We ran HISS on orthorhombic calcium copper oxide CaCu<sub>2</sub>O<sub>3</sub> (Cmmm) and found that its calculated bandgap energy is 0.00 eV.

When cubic PtLi<sub>7</sub> intermetallic (Fm-3m) (+3% (001) biaxial strain) is calculated with r2SCAN meta-GGA (remark: doubtful: the k-mesh, or the interpolation on it, may be too coarse), the D(E) averaged from about 0.2 eV below to about 0.2 eV above E<sub>F</sub> is 0.339 states/eV per atom.

We ran r2SCAN meta-GGA on FeB-type ZrGe (under 8 GPa) and found that its lattice parameter along the a axis is 6.967 angstrom, its lattice parameter b is 3.840 angstrom, its c-axis length is 5.324 angstrom, its density is 7.641 g cm⁻³, its mean NN distance is 2.644 angstrom and its minimum first-shell distance around Ge is 2.586 angstrom.

We ran MEAM (force field) on tetragonal Fe<sub>5</sub>CoNi<sub>2</sub> intermetallic (I4/mmm) (+1% (001) biaxial strain) and found that its V/N is 11.6 A^3/atom.